DFT results

| crystal | functional | remark | barrier height ΦBn [eV] | barrier height ΦBp [eV] | experimental value |
|---|---|---|---|---|---|
| Hf₅Te₄ (100) (I4/m) deposited on AlInN₂ (100) (Pmc2₁) [wurtzite (11-20)] | r²SCAN+rVV10 with HSE06 band edges | this method failed a lab check: a barrier's change between two metals on one substrate | 0.868 | 1.65 | - |
| monolayer HfS2 on HfN(100) | r²SCAN+rVV10 with HSE06 band edges | this method failed a lab check: a barrier's change between two contacts, against spectra | 0.220 | 1.83 | - |
| Al (111) (Fm-3m) deposited on BaMg₂Sb₂ (0001) (P-3m1), lattice match 3 | r²SCAN+rVV10 with HSE06 band edges | this method failed a lab check: a barrier's change between two metals on one substrate | 0.512 | 0.654 | - |
| RuAl (110) (Pm-3m) deposited on KTbS₂ (10-14) (R-3m) | r²SCAN+rVV10 with HSE06 band edges | this method failed a lab check: a barrier's change between two metals on one substrate; 4f levels left out | 1.03 | 2.11 | - |
| La deposited on Si (111) | r²SCAN with HSE06 band edges | - | 0.128 | 0.991 | La on Si: Schottky barrier for electrons = 0.4 eV (n-type), Schottky barrier for holes = 0.7 eV (p-type) |
| monolayer MoSe2 on Ti(11-20) | r²SCAN+rVV10 with HSE06 band edges | the sheet didn't stay whole; this method failed a lab check: a barrier's change between two contacts, against spectra | 0.999 | 0.806 | - |
| Zn deposited on AlAs (001) | r²SCAN with HSE06 band edges | this method failed a lab check: a barrier's change between two contacts on one III–V crystal; this method failed a lab check: a barrier's change between two nitrides or other such compounds on Si or Ge | 1.02 | 0.977 | - |
| P4/mmm Sr2Nb5O9(001) on Pnnm FeAs2(101) | r²SCAN+rVV10 with HSE06 band edges | this method failed a lab check: a barrier's change between two metals on one substrate | 0.610 | 0.714 | - |